Simulation summary

Calculations on Sc$_2$RhPd intermetallic (Immm, #71) with PET-MAD-S 1.6 (machine-learned potential) yield an elastic modulus C$_{44}$ of 46.10 GPa, a VRH Poisson's ratio of 0.342, a speed of sound (longitudinal, polycrystalline) of 4.994 km s⁻¹, an isotropic aggregate V$_S$ of 2.450 km s⁻¹ and a θ$_D$ from elastic constants of 317.5 K. With HSE06, we obtain for Zn$_\text{Sn}$ in Ba$_2$Ga$_3$Sn intermetallic (Pmm2, #25) (1 of 4 replaced) a substitutional energy of 1.02 eV.